[ωB97X-D3(BJ)] gaseous GeH3F⁻, doublet, anion of: fluorogermane (remark: the ion is at best metastable): Hirshfeld partial charge on germanium = -0.11 e, lowest Hirshfeld partial charge on any H atom = -0.18 e, most positive Hirshfeld charge on a single H atom = -0.14 e, Hirshfeld partial charge on fluorine = -0.43 e, spin population (Hirshfeld) of the germanium atom = 0.66, lowest Hirshfeld spin population on a single H atom = 0.02
[RPBE//rev-vdW-DF2] the reaction cyclo[C(CH)CHCHCHCH]* → cyclo[C(C)CHCHCHCH]* + H* on Ru(0001): barrier height from the adsorbed reactant to the transition state = 0.40 eV
[HISS] chlorine substituting for oxygen in amorphous indium gallium zinc oxide (In:Ga:Zn = 1:1:4), mean over sites (remark: a learned potential made the glass; not checked against measurements; some of its traps are shallow in r2SCAN, and may ionise in a larger cell): (+1/-1) CTL below the CBM = -0.41 eV
[r2SCAN+rVV10] clean Si(001)-2×1, band of the bend of SiH bonded to three Si (2 modes per cell) at the reacting site after the step GeH4(g) → GeH3* + H* (at neighbouring atoms of two dimers in one row (bare Si and bare Ge)), 2.4 nm² cell (remark: not checked against measurements; this method's intensities are noisy on Si and Ge, and weak ones by twofold or more; the product may have lower forms): infrared intensity I⊥ (per cell, field perpendicular to the surface plane) = 0.0 km/mol